Calculated properties

HSE06 on r2SCAN+rVV10 geometries predicts that tetragonal (P42/nmc) HfO2 with Y on 6.25% of the cation sites and compensating vacancies on 1.56% of the O sites (clamped to the polar phase's (001) plane at +3% biaxial strain, in its own lowest orientation, one quasi-random Hf30Y2O63 cell) (remark: not checked against measurements; the tetragonal cell is distorted, and is tetragonal only on average) has a calculated band gap (counting any defect levels) of 6.1 eV.
HSE06 on r2SCAN+rVV10 geometries gives wurtzite-type GaN ((0001) thin film under -3% biaxial strain) (remark: this method missed its lab check) a calculated band gap of 3.4 eV.
HSE06 on r2SCAN+rVV10 geometries gives wurtzite AlN co-doped with Zn (8.33% of cation sites) and Hf (8.33% of cation sites) (stress-free, single Al₄₀Zn₄Hf₄N₄₈ special quasirandom structure, collective polarization reversal through the hexagonal-BN-like intermediate) a calculated band gap (at the transition state) of 3.6 eV.
HSE06 on r2SCAN+rVV10 geometries predicts that gadolinium-doped ZrO₂, monoclinic P21/c polymorph, 6.25% cation-site substitution, 1.56% of O sites vacant as compensation (epitaxial constraint: polar phase (001), biaxial strain -2%, orientation of lowest energy for this phase, 1 SQS, Zr₃₀Gd₂O₆₃) (remark: not checked against measurements; 4f levels left out) has a calculated band gap (counting any defect levels) of 5.2 eV.
HSE06 on r2SCAN+rVV10 geometries gives Mg-doped polar orthorhombic HfO₂ (Pca2₁) with Mg on 3.12% of cation sites and charge-compensating vacancies on 1.56% of O sites (biaxially strained (+2%) (111) film, single Hf₃₁MgO₆₃ SQS, coherent polarization reversal by exchange of the polar and nonpolar spacer layers) (remark: another path to the same state is lower) a calculated band gap (at the transition state) of 5.6 eV.
r2SCAN+rVV10 predicts that Sr-substituted Pbca HfO₂ (antipolar orthorhombic), Sr/(all cations) = 3.12%, compensating O vacancy site fraction = 1.56% (epitaxial constraint: polar phase (001), biaxial strain 0%, orientation of lowest energy for this phase, 1 SQS, Hf₃₁SrO₆₃) (remark: not checked against measurements) has a calculated band gap (counting any defect levels) of 4.7 eV.
DFT (r2SCAN) predicts that La-substituted Pbca Hf₀.₅Zr₀.₅O₂ (antipolar orthorhombic), La/(all cations) = 6.25%, compensating O vacancy site fraction = 1.56% (epitaxial constraint: polar phase (111), biaxial strain +3%, orientation of lowest energy for this phase, 1 SQS, Hf₁₅Zr₁₅La₂O₆₃) (remark: not checked against measurements) has a calculated band gap (counting any defect levels) of 4.3 eV.
HSE06 on r2SCAN+rVV10 geometries predicts that gallium-doped Hf₀.₅Zr₀.₅O₂, monoclinic P21/c polymorph, 6.25% cation-site substitution, 1.56% of O sites vacant as compensation (epitaxial constraint: polar phase (111), biaxial strain +3%, orientation of lowest energy for this phase, 1 SQS, Hf₁₅Zr₁₅Ga₂O₆₃) (remark: not checked against measurements) has a calculated band gap (counting any defect levels) of 5.4 eV.
HSE06 on r2SCAN+rVV10 geometries predicts that wurtzite GaN with germanium substituted on 12.5% of cation sites and a compensating cation-vacancy concentration of 4.17% of cation sites (stress-free, single Ga₄₀Ge₆N₄₈ special quasirandom structure, collective polarization reversal through the hexagonal-BN-like intermediate) has a calculated band gap (at the transition state) of 2.5 eV.
In the lab, GeO2 (amorphous) shows an optical gap of 5.63 eV. DD-PBE0 on r2SCAN+rVV10 geometries predicts that tetragonal GeO₂ (germanium(IV) oxide) [I4₁/amd, tetragonal] has a calculated band gap of 5.3 eV.
DFT-LDA predicts that Y,Ta-codoped polar orthorhombic ZrO₂ (Pca2₁) with 12.5% Y and 12.5% Ta on the cation sites (fully relaxed, single Zr₂₄Y₄Ta₄O₆₄ SQS) (remark: not checked against measurements) has a calculated band gap (counting any defect levels) of 3.6 eV.
rev-vdW-DF2 gives β-TiCl3 [P63/mcm] (remark: has imaginary modes; open d shells are described poorly without a U; on a k-mesh that can miss the band edges) a calculated band gap of 0.0 eV.
DD-PBE0 on r2SCAN+rVV10 geometries gives Hf-substituted perovskite CaTiO₃ (7 Hf on Ti sites per 8 formula units) (single SQS, zero stress, space group P-1) (remark: not checked against measurements) a calculated band gap of 5.4 eV.
r2SCAN+rVV10 gives Ce-doped polar orthorhombic Hf₀.₅Zr₀.₅O₂ (Pca2₁) with Ce on 6.25% of cation sites (epitaxial constraint: polar phase (001), biaxial strain -3%, orientation of lowest energy for this phase, 1 SQS, Hf₁₅Zr₁₅Ce₂O₆₄) (remark: not checked against measurements) a calculated band gap (counting any defect levels) of 2.5 eV.
HSE06 on r2SCAN+rVV10 geometries predicts that wurtzite AlN with 8.33% Yb on the cation sublattice (cell relaxed to zero stress, single Al₄₄Yb₄N₄₈ SQS, lowest-energy polarization inversion path found with no imposed uniformity, 48 f.u.) (remark: 4f levels left out) has a calculated band gap (at the transition state) of 4.6 eV.
HSE06 on r2SCAN+rVV10 geometries gives an antiparallel SnS₂/ZrS₂ heterobilayer with AbC BaC stacking (SnS₂ on top) (stacking listed bottom to top, anions in uppercase, layers strained to a common in-plane lattice constant) (remark: not checked against measurements) a calculated band gap of 1.9 eV.
HSE06 on r2SCAN+rVV10 geometries predicts that polar orthorhombic (Pca21) ZrO2 with Y on 6.25% of the cation sites and compensating vacancies on 1.56% of the O sites, with the dopants filling adjacent cation planes in turn, normal to the polar phase's c axis (stress-free, Zr30Y2O63 cell, uniform polarization reversal through the tetragonal structure) has a calculated band gap (at the transition state) of 5.4 eV.
HSE06 on r2SCAN+rVV10 geometries predicts that yttrium-doped ZrO₂, monoclinic P21/c polymorph, 6.25% cation-site substitution, 1.56% of O sites vacant as compensation (fully relaxed, single Zr₃₀Y₂O₆₃ SQS) (remark: not checked against measurements) has a calculated band gap (counting any defect levels) of 5.1 eV.
DFT (PBEsol) predicts that wurtzite Al₀.₇₅Sc₀.₂₅N with 8.33% B on the cation sublattice ((0001) film, εxx = εyy = -3%, single SQS cell (Al₃₂Sc₁₂B₄N₄₈)) (remark: the same calculation in HSE06 missed its lab check) has a calculated band gap (counting any defect levels) of 2.5 eV.
HSE06 on r2SCAN+rVV10 geometries predicts that polar orthorhombic (Pca21) Hf0.5Zr0.5O2 with Ti on 6.25% of the cation sites ((001) film at -2% biaxial strain, one quasi-random Hf15Zr15Ti2O64 cell, uniform polarization reversal through the tetragonal structure) has a calculated band gap (at the transition state) of 4.9 eV.
HSE06 on r2SCAN+rVV10 geometries gives wurtzite Al₀.₆₇Sc₀.₃₃N with 2.08% In on the cation sublattice (stress-free, single Al₃₁Sc₁₆InN₄₈ special quasirandom structure, collective polarization reversal through the hexagonal-BN-like intermediate) a calculated band gap (at the transition state) of 2.9 eV.
DFT-LDA predicts that layered hexagonal (held flat) GaN with Lu on 8.33% of the cation sites (stress-free, one quasi-random Ga44Lu4N48 cell) (remark: the same calculation in HSE06 missed its lab check) has a calculated band gap (counting any defect levels) of 1.6 eV.
DFT-LDA predicts that a bilayer of α-In2Se3-type In2S3 (fourfold side down) in AbBcA CaAbC stacking (site order: bottom to top, uppercase = anion) (remark: not checked against measurements; rough, as the gap is nearly or fully closed; a layer's own planes slip at some shifts, so it may keep its form only by symmetry; a negative gap means that bands overlap) has a calculated band gap of 0.0 eV.
HSE06 on r2SCAN+rVV10 geometries gives polar orthorhombic (Pca21) ZrO2 with Ga on 6.25% of the cation sites and compensating vacancies on 1.56% of the O sites (stress-free, one quasi-random Zr30Ga2O63 cell, lowest unconstrained path found for polarization reversal in 32 formula units) a calculated band gap (at the transition state) of 5.1 eV.